Simulation summary

[rev-vdW-DF2] 4-atom Co cluster on the bare, p(2×2)-reconstructed Si(100) surface with buckled dimers, lowest form found, unreacted with the surface (remark: the same calculation in r2SCAN+rVV10 missed its lab check; an atom lies within the surface; rests on an intact structure that is metastable against reacting with the surface; its magnetic state differs between methods; the flat form isn't level): binding energy per atom against isolated adatoms (positive if bound) = 0.24 eV, energy to detach one atom as an isolated adatom = 1.14 eV, energy per atom relative to the bulk metal = 0.59 eV, binding energy per atom against free atoms (positive if bound) = 4.58 eV, energy to split into adsorbed clusters of 2 and 2 atoms = 1.28 eV